Calculated properties

Within r2SCAN meta-GGA, Y12Cu6Ga [Im-3] is found to have a D(E_F) of 0.44 per eV per atom.

Within r2SCAN meta-GGA, Na3Mg2NpS6 [C2/m] is found to have a G of 28.9 GPa, a modulus of elasticity of 72.8 GPa, a Poisson's ratio ν of 0.26, a calculated density of 3.67 g cm⁻³, a K of 49.9 GPa and a universal anisotropy index A^U of 0.09.

Cr5Se6S2 [P-3m1] was studied in r2SCAN meta-GGA, where its avg. Bader charge (Cr) equals 1.27 e, its avg. Bader charge (Se) equals -0.77 e and its avg. Bader charge (S) equals -0.88 e.

CsCaRhF6 [Imma] was studied in r2SCAN meta-GGA, where its heat of formation equals -2.91 eV/atom.